Simulation summary

amorphous InGaZnO_x (In/Ga/Zn molar ratio 1/3/6), Zn atom (bonded to 3 O; to 4 O without the defect; 1.80 Å from the defect) at an O vacancy (charge 0; the missing O was bonded to 4 Zn; nearest metals Zn at 1.6 Å, Zn at 1.8 Å, Zn at 1.9 Å, Zn at 2.6 Å and Ga at 3.5 Å) / r²SCAN (remark: not checked against measurements; a learned potential made the glass; with the core hole its sign may differ) / initial-state ΔBE(Zn 1s) vs. the Zn mean in the defect-free film: 0.43 eV / initial-state chemical shift of the Zn 1s XPS binding energy from the same atom's defect-free value: 0.71 eV
amorphous In-Zn oxide (In:Zn = 1:5), Zn atom (bonded to 3 O; to 4 O without the defect; 3.49 Å from the defect) at interstitial H (charge -1; as a hydroxyl; nearest metals Zn at 2.2 Å, Zn at 2.3 Å, Zn at 2.4 Å, Zn at 2.4 Å and Zn at 2.5 Å) / r²SCAN (remark: not checked against measurements; a learned potential made the glass; metals trap two of the electrons, and in HSE06 such forms are almost never as stable as charge +1; includes a lasting rearrangement of the glass; without the cell's charged background, about 0.2 eV higher per unit of positive charge; with the core hole its sign may differ) / initial-state ΔBE(Zn 1s) vs. the Zn mean in the defect-free film: 0.61 eV / initial-state chemical shift of the Zn 1s XPS binding energy from the same atom's defect-free value: 0.04 eV
a-InZnO (In:Zn = 1:2), Zn atom (bonded to 5 O; 2.30 Å from the defect) at an O vacancy (charge +2; the missing O was bonded to 2 In and 2 Zn; nearest metals Zn at 2.3 Å, Zn at 2.3 Å, In at 2.7 Å, In at 3.0 Å and Zn at 3.0 Å) / r²SCAN (remark: not checked against measurements; a learned potential made the glass; without the cell's charged background, about 0.2 eV higher per unit of positive charge; with the core hole its sign may differ) / initial-state ΔBE(Zn 1s) vs. the Zn mean in the defect-free film: -0.01 eV / initial-state chemical shift of the Zn 1s XPS binding energy from the same atom's defect-free value: 0.17 eV
amorphous In-Ga-Zn oxide (In:Ga:Zn = 1:3:2), Zn atom (bonded to 4 O; 3.31 Å from the defect) at an O vacancy (charge 0; the missing O was bonded to 1 In and 2 Ga; nearest metals Ga at 1.8 Å, In at 1.8 Å, Ga at 2.8 Å, Ga at 3.3 Å and Zn at 3.3 Å) / r²SCAN (remark: not checked against measurements; a learned potential made the glass; with the core hole its sign may differ) / initial-state ΔBE(Zn 1s) vs. the Zn mean in the defect-free film: 0.06 eV / initial-state chemical shift of the Zn 1s XPS binding energy from the same atom's defect-free value: -0.10 eV
a-GaZnO (Ga:Zn = 1:1), Zn atom (neighbours O at 1.95, 1.98, 2.06, 2.10 and 2.44 Å; nearest metal Zn at 2.98 Å; 3.72 Å from the defect) at interstitial H (charge +1; as a hydroxyl; nearest metals Ga at 2.4 Å, Ga at 2.5 Å, Ga at 2.6 Å, Zn at 2.9 Å and Zn at 3.1 Å) / r²SCAN (remark: not checked against measurements; a learned potential made the glass; includes a lasting rearrangement of the glass; without the cell's charged background, about 0.2 eV higher per unit of positive charge; with the core hole its sign may differ) / initial-state ΔBE(Zn 1s) vs. the Zn mean in the defect-free film: -0.06 eV / initial-state chemical shift of the Zn 1s XPS binding energy from the same atom's defect-free value: 0.17 eV
a-GaZnO (Ga:Zn = 1:5), Zn atom (bonded to 4 O; 2.46 Å from the defect) at interstitial H (charge +1; as a hydroxyl; nearest metals Zn at 2.5 Å, Zn at 2.5 Å, Ga at 2.7 Å, Zn at 2.9 Å and Zn at 3.3 Å) / r²SCAN (remark: not checked against measurements; a learned potential made the glass; without the cell's charged background, about 0.2 eV higher per unit of positive charge; with the core hole its sign may differ) / initial-state ΔBE(Zn 1s) vs. the Zn mean in the defect-free film: 0.50 eV / initial-state chemical shift of the Zn 1s XPS binding energy from the same atom's defect-free value: 0.33 eV
amorphous Ga-Zn oxide (Ga:Zn = 5:1), Zn atom (bonded to 5 O; to 4 O without the defect; 2.55 Å from the defect) at interstitial H (charge +1; as a hydroxyl; nearest metals Ga at 2.4 Å, Zn at 2.5 Å, Zn at 2.5 Å, Ga at 2.6 Å and Ga at 2.8 Å) / r²SCAN (remark: not checked against measurements; a learned potential made the glass; without the cell's charged background, about 0.2 eV higher per unit of positive charge; with the core hole its sign may differ) / initial-state ΔBE(Zn 1s) vs. the Zn mean in the defect-free film: 0.46 eV / initial-state chemical shift of the Zn 1s XPS binding energy from the same atom's defect-free value: 0.39 eV
amorphous In-Zn oxide (In:Zn = 5:1), Zn atom (bonded to 4 O; 3.33 Å from the defect) at an O vacancy holding one H (charge -1; as H on metal; the missing O was bonded to 3 In; nearest metals In at 1.9 Å, In at 2.0 Å, In at 3.4 Å, In at 3.5 Å and Zn at 3.5 Å) / r²SCAN (remark: not checked against measurements; a learned potential made the glass; it may ionize in a larger cell; metals trap two of the electrons, and in HSE06 such forms are almost never as stable as charge +1; without the cell's charged background, about 0.2 eV higher per unit of positive charge; with the core hole its sign may differ) / initial-state ΔBE(Zn 1s) vs. the Zn mean in the defect-free film: 0.41 eV / initial-state chemical shift of the Zn 1s XPS binding energy from the same atom's defect-free value: 0.06 eV
amorphous InGaZnO_x (In/Ga/Zn molar ratio 2/1/3), Zn atom (bonded to 4 O; 3.75 Å from the defect) at an O vacancy (charge 0; the missing O was bonded to 2 In and 2 Zn; nearest metals In at 1.3 Å, Zn at 2.1 Å, In at 2.4 Å, Zn at 3.1 Å and Zn at 3.1 Å) / r²SCAN (remark: not checked against measurements; a learned potential made the glass; with the core hole its sign may differ) / initial-state ΔBE(Zn 1s) vs. the Zn mean in the defect-free film: 0.07 eV / initial-state chemical shift of the Zn 1s XPS binding energy from the same atom's defect-free value: 0.08 eV
amorphous InGaZnO_x (In/Ga/Zn molar ratio 5/1/6), Zn atom (bonded to 4 O; 3.17 Å from the defect) at an O vacancy (charge +2; the missing O was bonded to 2 In and 2 Zn; nearest metals In at 2.2 Å, Zn at 2.5 Å, Zn at 2.5 Å, Zn at 2.9 Å and Zn at 3.2 Å) / r²SCAN (remark: not checked against measurements; a learned potential made the glass; includes a lasting rearrangement of the glass; without the cell's charged background, about 0.2 eV higher per unit of positive charge; with the core hole its sign may differ) / initial-state ΔBE(Zn 1s) vs. the Zn mean in the defect-free film: -0.08 eV / initial-state chemical shift of the Zn 1s XPS binding energy from the same atom's defect-free value: -0.05 eV
a-GaZnO (Ga:Zn = 2:1), Zn atom (neighbours O at 1.92, 1.96, 1.98 and 2.11 Å; nearest metal Ga at 2.69 Å; 3.39 Å from the defect) at interstitial H (charge +1; as a hydroxyl; nearest metals Ga at 2.5 Å, Zn at 2.6 Å, Ga at 3.2 Å, Zn at 3.3 Å and Ga at 3.3 Å) / r²SCAN (remark: not checked against measurements; a learned potential made the glass; includes a lasting rearrangement of the glass; without the cell's charged background, about 0.2 eV higher per unit of positive charge; with the core hole its sign may differ) / initial-state ΔBE(Zn 1s) vs. the Zn mean in the defect-free film: 0.02 eV / initial-state chemical shift of the Zn 1s XPS binding energy from the same atom's defect-free value: -0.28 eV
a-GaZnO (Ga:Zn = 1:2), Zn atom (neighbours O at 1.92, 2.01 and 2.02 Å; H at 1.74 Å; nearest metal Zn at 2.60 Å; 1.74 Å from the defect) at an O vacancy holding one H (charge -1; as H on metal; the missing O was bonded to 1 Ga and 3 Zn; nearest metals Zn at 1.3 Å, Ga at 1.7 Å, Zn at 2.0 Å, Zn at 2.1 Å and Zn at 3.2 Å) / r²SCAN (remark: not checked against measurements; a learned potential made the glass; it may ionize in a larger cell; metals trap two of the electrons, and in HSE06 such forms are almost never as stable as charge +1; without the cell's charged background, about 0.2 eV higher per unit of positive charge; with the core hole its sign may differ) / initial-state ΔBE(Zn 1s) vs. the Zn mean in the defect-free film: 0.48 eV / initial-state chemical shift of the Zn 1s XPS binding energy from the same atom's defect-free value: 0.52 eV
amorphous In-Zn oxide (In:Zn = 2:1), Zn atom (bonded to 4 O; 3.76 Å from the defect) at interstitial H (charge -1; as H on metal; nearest metals In at 1.8 Å, In at 1.9 Å, Zn at 2.9 Å, In at 3.0 Å and In at 3.2 Å) / r²SCAN (remark: not checked against measurements; a learned potential made the glass; usually not the lowest form at this charge; without the cell's charged background, about 0.2 eV higher per unit of positive charge; with the core hole its sign may differ) / initial-state ΔBE(Zn 1s) vs. the Zn mean in the defect-free film: -0.16 eV / initial-state chemical shift of the Zn 1s XPS binding energy from the same atom's defect-free value: 0.03 eV
a-InZnO (In:Zn = 1:1), Zn atom (with a share of the trapped electrons; neighbours O at 1.92, 2.00 and 2.16 Å; nearest metal In at 2.63 Å; 1.57 Å from the defect) at an O vacancy with one H 4.1 Å away (charge -1; as H on metal; the missing O was bonded to 2 In and 2 Zn; the metals nearest to the vacant site are Zn at 1.6 Å, In at 1.8 Å, In at 2.5 Å, In at 3.1 Å and Zn at 3.3 Å) / r²SCAN (remark: not checked against measurements; a learned potential made the glass; metals trap two of the electrons, and in HSE06 such forms are almost never as stable as charge +1; without the cell's charged background, about 0.2 eV higher per unit of positive charge; with the core hole its sign may differ) / initial-state ΔBE(Zn 1s) vs. the Zn mean in the defect-free film: 0.87 eV / initial-state chemical shift of the Zn 1s XPS binding energy from the same atom's defect-free value: 0.73 eV
a-InZnO (In:Zn = 1:3), Zn atom (bonded to 4 O; to 3 O without the defect; 2.41 Å from the defect) at interstitial H (charge -1; as a hydroxyl; nearest metals Zn at 2.4 Å, Zn at 2.4 Å, Zn at 2.7 Å, Zn at 2.8 Å and Zn at 2.9 Å) / r²SCAN (remark: not checked against measurements; a learned potential made the glass; it may ionize in a larger cell; metals trap two of the electrons, and in HSE06 such forms are almost never as stable as charge +1; includes a lasting rearrangement of the glass; without the cell's charged background, about 0.2 eV higher per unit of positive charge; with the core hole its sign may differ) / initial-state ΔBE(Zn 1s) vs. the Zn mean in the defect-free film: 0.15 eV / initial-state chemical shift of the Zn 1s XPS binding energy from the same atom's defect-free value: -0.79 eV